Computed values

At the r²SCAN+rVV10 level, the (211) surface of chalcopyrite CdSnSb2 shows a surface energy of 0.6 J/m2. At the r²SCAN+rVV10 level, the (001) surface of Sr3IrO6 (P21/c, monoclinic) shows a surface energy of 1.2 J/m2. According to DD-r²SCANH with spin-orbit coupling, Mg8CdZn3Te12 (P1, triclinic) has a calculated band gap of 3.2 eV. At the rev-vdW-DF2 level, SiAs2Se4 (R-3m, rhombohedral) shows a net moment of 0.0 μB/atom. At the r2SCAN meta-GGA level, AgPtPS2 (Cmc21, orthorhombic) shows a mean electron mass of 0.32 m_e. At the PET-MAD level, MgAuGa (P-62m, hexagonal) (temperature: 800) shows a difference between the largest and the smallest expansion along the cell's axes, from 300 K to 800 K, in dynamics under a universal potential of 29.4 10⁻⁶/K. According to the study of doping limits (r²SCAN, against HSE06's band edges), Sr5P8 (C2/m, monoclinic) has a n-type doping limit below the conduction-band bottom of -0.14 eV, a p-type doping limit above the valence-band top of 0.01 eV and a lower doping limit of -0.14 eV. At the r2SCAN meta-GGA level, monoclinic UFeGe shows an energy of formation of -0.3 eV/atom. At the HSE06 hybrid DFT level, Ca4Ta2O9 (P-3c1, trigonal) shows a calculated least direct gap of 6.28 eV and a calculated band gap with spin-orbit coupling of 6.24 eV. According to r²SCAN+rVV10, K3Tl(TeO3)2 (P-3, trigonal) has a volume of 20 Å³/atom. At the OFR2 level, V5C2 (P-1, triclinic) shows a net moment of 0.0 μB/atom. According to r2SCAN meta-GGA, RbGa7 (R-3m, rhombohedral) has a density of 5.30 g/cm³, an energy above competing phases of -37 meV/atom, a cohesive energy of 2.73 eV/atom and a states at Fermi level of 0.20 per eV per atom.